Computed values

tetragonal yttrium(III) phosphate, neutral Y-site vacancy, 36-atom cell by optB88-vdW => total spin magnetic moment of the cell 3 μ_B, largest local magnetic moment (spin contribution) 0.370 μ_B
GeSb$_2$Se$_4$ [R3m, no. 160], Ti substituting for Sb (site 1 of 2), 12.5% Ti by DFT-LDA (remark: doubtful: the moment doesn't fit the electron count, so bands are partly filled on this k-mesh) => total spin magnetic moment of the cell 0.653 μ_B, largest local magnetic moment (spin contribution) 0.422 μ_B
GeSiN2O [Cm], neutral Ge vacancy, 30-atom cell by r²SCAN+rVV10 => total spin magnetic moment of the cell 4 μ_B, largest local magnetic moment (spin contribution) 0.755 μ_B
F$_2$Fe$_2$O$_8$STe [C2, no. 5], Mg substituting for Fe, 1 in 4 by DFT (PBEsol) => total spin magnetic moment of the cell 4 μ_B, largest local magnetic moment (spin contribution) 3.695 μ_B
ordered Mg$_{0.5}$Cd$_{0.5}$S [P3m1, no. 156], As substituting for S (next to 3 Cd and 1 Mg), 1 in 18 by PBE+D3(BJ) => total spin magnetic moment of the cell 0.998 μ_B, largest local magnetic moment (spin contribution) 0.244 μ_B
ordered Ge$_{1.5}$Si$_{1.5}$N$_4$ [Cc, no. 9], Sb substituting for Ge (site 2 of 3), 1 in 6 by DFT (PBEsol) (remark: doubtful: the moment doesn't fit the electron count, so bands are partly filled on this k-mesh) => total spin magnetic moment of the cell 0.845 μ_B, largest local magnetic moment (spin contribution) 0.120 μ_B
cadmium dibromide (CdBr$_2$), neutral Cd-site vacancy in a sheet, 36-atom cell by DFT (PBEsol) => total spin magnetic moment of the cell 2 μ_B, largest local magnetic moment (spin contribution) 0.233 μ_B
GeN$_8$Si$_3$Sn$_2$ [Pm, no. 6], C substituting for N (site 6 of 8), 12.5% C by PBEsol+D3(BJ) => total spin magnetic moment of the cell 1 μ_B, largest local magnetic moment (spin contribution) 0.370 μ_B
Ge$_2$N$_4$Si [P2$_1$/m, no. 11], neutral N-site vacancy (site 4 of 4), 28-atom cell by DFT (PBEsol) (remark: doubtful: the moment doesn't fit the electron count, so bands are partly filled on this k-mesh) => total spin magnetic moment of the cell 0.701 μ_B, largest local magnetic moment (spin contribution) 0.065 μ_B
ScVBr6 [P-31m], Ti substituting for Sc, 1 in 6 by rVV10 => total spin magnetic moment of the cell 13 μ_B, largest local magnetic moment (spin contribution) 1.887 μ_B
vacancy-ordered double perovskite cesium hexaiodoplatinate(IV), neutral Pt self-interstitial, 36-atom cell by r²SCANh (remark: doubtful: the k-mesh, or the interpolation on it, may be too coarse) => total spin magnetic moment of the cell 2 μ_B, largest local magnetic moment (spin contribution) 0.109 μ_B
ordered Mg$_{0.5}$Zn$_{0.5}$Se [R$\bar{3}$m, no. 166], neutral Zn-site vacancy, 28-atom cell by r2SCAN meta-GGA (remark: doubtful) => total spin magnetic moment of the cell 0.119 μ_B, largest local magnetic moment (spin contribution) 0.006 μ_B
rubidium fluoroborate (RbBF$_4$) [Cmcm, no. 63], neutral Rb-site vacancy, 36-atom cell by r2SCAN meta-GGA => total spin magnetic moment of the cell 1 μ_B, largest local magnetic moment (spin contribution) 0.094 μ_B
Al$_5$GaN$_6$ [P31m, no. 157], C substituting for N (site 3 of 3), 5.56% C by revPBE => total spin magnetic moment of the cell 1 μ_B, largest local magnetic moment (spin contribution) 0.485 μ_B
TiNbCo4 [F-43m], neutral Co-on-Ti antisite, 24-atom cell by r2SCAN meta-GGA (remark: doubtful) => total spin magnetic moment of the cell 22.56 μ_B
silicon(IV) oxide (SiO$_2$) [C2, no. 5], B substituting for Si (site 1 of 3), 1 in 8 by DFT (PBE) => total spin magnetic moment of the cell 1 μ_B, largest local magnetic moment (spin contribution) 0.308 μ_B